DFT results

Si-I, complex formed by nickel at an interstitial site and substitutional nitrogen (Ni<sub>i</sub>–N<sub>Si</sub>), charge +1, Cs symmetry, local vibrational mode: the only one found about its light atoms by r²SCAN (remark: the structure may be metastable in r2SCAN; further local modes may be missing) → ν<sub>harm</sub> 630 cm⁻¹, harmonic mode frequency ω (64-site supercell, Brillouin zone sampled at one point) 632 cm⁻¹, harmonic wavenumber after ¹⁴N → ¹⁵N isotopic substitution at the defect N atom 613 cm⁻¹
diamond-cubic Ge (Fd-3m), carbon at an interstitial site (C<sub>i</sub>), at the measured lattice, charge 0, Cs symmetry, local vibrational mode: the highest of 3, mainly a stretch of Ge-C by GGA-PBEsol (remark: the ground state's spin is unsure) → harmonic mode frequency ω (64-site supercell, Brillouin zone sampled at one point) 728 cm⁻¹
gaseous OsI3⁻, quintet, anion of: osmium triiodide by ωB97X-D3(BJ) → harmonic vibrational wavenumber (mode 1 of 6, in increasing order) 31 cm⁻¹, harmonic vibrational wavenumber (mode 2 of 6, in increasing order) 32 cm⁻¹, harmonic vibrational wavenumber (mode 3 of 6, in increasing order) 51 cm⁻¹, harmonic vibrational wavenumber (mode 4 of 6, in increasing order) 154 cm⁻¹, harmonic vibrational wavenumber (mode 5 of 6, in increasing order) 194 cm⁻¹, harmonic vibrational wavenumber (mode 6 of 6, in increasing order) 194 cm⁻¹
α-cristobalite SiO2(101) with 4.9 single silanols per nm², gain peak (mostly the antisymmetric C-H stretch of CH3 bonded to N; the higher in wavenumber of 2 such) in the infrared difference spectrum (after less before, reacting groups only, field normal to the surface, 20 cm-1 line width) of the step O-H* + SiMe2(NMe2)2 → O-SiMe(NMe2)2* + CH4, 1.6 nm² cell by r2SCAN+rVV10 (remark: such values missed their lab check in r2SCAN+rVV10; the product may have lower forms) → ν̃_harm 3106 cm⁻¹
NH<sub>2</sub>/NH-terminated β-Si<sub>3</sub>N<sub>4</sub>(0001) (6.0 NH<sub>2</sub> nm⁻², 6.0 NH nm⁻²), band of the N-H stretch of hydrogen-bonded NH bonded to two Si (2 modes per cell) at the reacting site after the step N-H* + SiMe2(NMe2)2 → N-SiMe2(NMe2)* + HNMe2, 1.5 nm² cell by r2SCAN+rVV10 (remark: such values missed their lab check in r2SCAN+rVV10; the product may have lower forms) → intensity-weighted average harmonic wavenumber 3326 cm⁻¹, harmonic wavenumber after deuteration (H → D) 2430 cm⁻¹
hydroxylated α-Al<sub>2</sub>O<sub>3</sub>(0001) with a bridging OH density of 15.3 nm⁻², band of the umbrella of CH3 bonded to C (2 modes per cell) at the reacting site after the step O-H* + Hf(MeCp)2Me(OMe) → O-Hf(MeCp)2(OMe)* + CH4, 1.4 nm² cell by GGA-PBEsol (remark: such values missed their lab check in r2SCAN+rVV10; the product may have lower forms) → intensity-weighted average harmonic wavenumber 1331 cm⁻¹
2H-MoS2 (P63/mmc), F on S's site next to interstitial H, 2H polytype, at the measured lattice, charge 0, Cs symmetry, local vibrational mode: the 2nd highest of 3 by RPBE → ν<sub>harm</sub> 779 cm⁻¹
hydroxylated monoclinic ZrO2(-111), with 2.3 terminal OH, 2.3 bridging OH and 2.3 H2O per nm², band of the bend of OH bonded to two Zr (the lower in wavenumber of 2 such; 3 modes per cell), 1.3 nm² cell by rev-vdW-DF2 (remark: such values missed their lab check in r2SCAN+rVV10) → intensity-weighted average harmonic wavenumber 757 cm⁻¹
H-passivated Si<sub>0.5</sub>Ge<sub>0.5</sub>(100)-2×1 surface with one H atom per dimer atom, band of the bend of GeH bonded to Ge and two Si (mixed with the bend of GeH bonded to two Ge and Si; 4 modes per cell), 1.2 nm² cell by GGA-PBEsol (remark: one random arrangement of the alloy) → intensity-weighted average harmonic wavenumber 531 cm⁻¹
HfZrO<sub>4</sub> (Pc), complex formed by hydrogen at an interstitial site and carbon on the oxygen site (H<sub>i</sub>–C<sub>O</sub>), polar orthorhombic phase, Hf and Zr in alternate (001) planes, charge -3, at a 4-fold site of O, C1 symmetry, local vibrational mode: the highest of 4 by HSE06 at r2SCAN's lattice (remark: the structure may be metastable in r2SCAN) → ν<sub>harm</sub> 1516 cm⁻¹
zircon-type HfSiO<sub>4</sub>, boron on the silicon site (B<sub>Si</sub>), charge -1, D2d symmetry, local vibrational mode: the highest of 3, in a phonon gap by RPBE at r2SCAN's lattice (remark: its lab check passed, but had no case like this) → ν<sub>harm</sub> 826 cm⁻¹
gaseous SiH3⁻, singlet, anion of: silyl radical by ωB97X-D3(BJ) → harmonic vibrational wavenumber (mode 1 of 6, in increasing order) 877 cm⁻¹, harmonic vibrational wavenumber (mode 2 of 6, in increasing order) 970 cm⁻¹, harmonic vibrational wavenumber (mode 3 of 6, in increasing order) 971 cm⁻¹, harmonic vibrational wavenumber (mode 4 of 6, in increasing order) 1924 cm⁻¹, harmonic vibrational wavenumber (mode 5 of 6, in increasing order) 1924 cm⁻¹, harmonic vibrational wavenumber (mode 6 of 6, in increasing order) 1946 cm⁻¹
gaseous ScOF⁻, doublet, anion of: fluorooxoscandium by ωB97X-D3(BJ) → harmonic vibrational wavenumber (mode 1 of 3, in increasing order) 206 cm⁻¹, harmonic vibrational wavenumber (mode 2 of 3, in increasing order) 545 cm⁻¹, harmonic vibrational wavenumber (mode 3 of 3, in increasing order) 917 cm⁻¹
monoclinic HfO<sub>2</sub> (P2<sub>1</sub>/c), complex formed by hydrogen at an interstitial site and fluorine on the oxygen site (H<sub>i</sub>–F<sub>O</sub>), charge -2, at a 4-fold site of O, C1 symmetry, local vibrational mode: the 3rd highest of 3 by HSE06 at r2SCAN's lattice → ν<sub>harm</sub> 980 cm⁻¹
bare Ru(0001), band of the antisymmetric Ru-O stretch of O bonded to three Ru (2 modes per cell) at the reacting site after the step MoO2Cl2 → MoOCl2* + O*, 1.0 nm² cell by GGA-PBEsol (remark: such values missed their lab check in r2SCAN+rVV10; the product may have lower forms) → intensity-weighted average harmonic wavenumber 436 cm⁻¹
NH<sub>2</sub>/H-terminated AlN(10-10) (one NH<sub>2</sub> on each surface Al, one H on each surface N), gain peak (mostly the N-H stretch of hydrogen-bonded NH bonded to three Al) in the infrared difference spectrum (after less before, reacting groups only, field normal to the surface, 20 cm-1 line width) of the step N-H* + SiMe3(NMe2) → N-SiMe3* + HNMe2, 0.9 nm² cell by r2SCAN+rVV10 (remark: the product may have lower forms) → ν̃_harm 3225 cm⁻¹
gaseous Ga(OH), name: hydroxogallium by ωB97X-D3(BJ) → harmonic vibrational wavenumber (mode 1 of 3, in increasing order) 445 cm⁻¹, harmonic vibrational wavenumber (mode 2 of 3, in increasing order) 647 cm⁻¹, harmonic vibrational wavenumber (mode 3 of 3, in increasing order) 3924 cm⁻¹
sinoite (Si<sub>2</sub>N<sub>2</sub>O), complex formed by hydrogen at an interstitial site and phosphorus on the silicon site (H<sub>i</sub>–P<sub>Si</sub>), charge 0, C1 symmetry, local vibrational mode: the 4th highest of 4, mainly a stretch of N-P, in a phonon gap by r²SCAN (remark: its lab check passed, but had no case like this) → ν<sub>harm</sub> 846 cm⁻¹
4H-SiC(0001), with one OH on each top Si atom, band of the bend of OH bonded to Si (2 modes per cell) at the reacting site after the step O-H* + SiMe3(NMe2) → O-SiMe3* + HNMe2, 1.0 nm² cell by GGA-PBEsol (remark: an idealized termination; the product may have lower forms) → intensity-weighted average harmonic wavenumber 907 cm⁻¹
gaseous LuH3⁻, doublet, anion of: lutetium trihydride by ωB97X-D3(BJ) → harmonic vibrational wavenumber (mode 1 of 6, in increasing order) 486 cm⁻¹, harmonic vibrational wavenumber (mode 2 of 6, in increasing order) 495 cm⁻¹, harmonic vibrational wavenumber (mode 3 of 6, in increasing order) 496 cm⁻¹, harmonic vibrational wavenumber (mode 4 of 6, in increasing order) 1322 cm⁻¹, harmonic vibrational wavenumber (mode 5 of 6, in increasing order) 1326 cm⁻¹, harmonic vibrational wavenumber (mode 6 of 6, in increasing order) 1391 cm⁻¹
gaseous SiOFBr⁺, doublet, cation of: bromofluorooxosilicon by ωB97X-D3(BJ) → harmonic vibrational wavenumber (mode 1 of 6, in increasing order) 176 cm⁻¹, harmonic vibrational wavenumber (mode 2 of 6, in increasing order) 241 cm⁻¹, harmonic vibrational wavenumber (mode 3 of 6, in increasing order) 283 cm⁻¹, harmonic vibrational wavenumber (mode 4 of 6, in increasing order) 505 cm⁻¹, harmonic vibrational wavenumber (mode 5 of 6, in increasing order) 963 cm⁻¹, harmonic vibrational wavenumber (mode 6 of 6, in increasing order) 1109 cm⁻¹
cubic Y<sub>2</sub>O<sub>3</sub> (Ia-3), complex formed by zirconium on the yttrium site and aluminum on the yttrium site (Zr<sub>Y</sub>–Al<sub>Y</sub>), charge -1, C1 symmetry, further mode above the host's phonon bands: the only one, largest on an O with 1 Zr, 2 Y and 1 O as neighbours by r²SCAN (remark: the structure may be metastable in r2SCAN) → ν<sub>harm</sub> 672 cm⁻¹
clean Si0.75Ge0.25(001)-2×1, band of the bend of SiH bonded to Ge and two Si (2 modes per cell) at the reacting site after the step SiH2Cl2(g) → SiHCl2* + H* (at the two atoms of one dimer (bare Si and bare Si)), 2.4 nm² cell by rev-vdW-DF2 (remark: the product may have lower forms) → intensity-weighted average harmonic wavenumber 586 cm⁻¹
sphalerite ZnTe, complex formed by hydrogen at an interstitial site and nitrogen on the tellurium site (H<sub>i</sub>–N<sub>Te</sub>), charge 0, C3v symmetry, local vibrational mode: the 3rd highest of 5, 2-fold degenerate by HSE06 at r2SCAN's lattice → harmonic mode frequency ω (64-site supercell, Brillouin zone sampled at one point) 495 cm⁻¹